We ran GGA-PBE on Tl3SnF5 (I4cm) and found that its ΔEf is -1.89 eV atom⁻¹.

When F5FeNi (C2) is calculated with r²SCAN+U, the ΔEf is -2.44 eV atom⁻¹.

When Be2FN (Ima2) is calculated with GGA-PBE, the ΔEf is -1.77 eV atom⁻¹.

When CS2Th2 (P-3m1) is calculated with r²SCAN+rVV10, the ΔEf is -1.34 eV atom⁻¹.

When HgPbSe4Tl2 (I-42m) is calculated with r²SCAN+rVV10, the ΔEf is -0.33 eV atom⁻¹.

We ran r²SCAN on CuF7Sn (Imma) and found that its ΔEf is -2.17 eV atom⁻¹.

When IrPSe (Pca21) is calculated with r²SCAN, the ΔEf is -0.76 eV atom⁻¹.

When CrTiSiO5 (C2/c) is calculated with r²SCAN+U, the ΔEf is -2.90 eV atom⁻¹.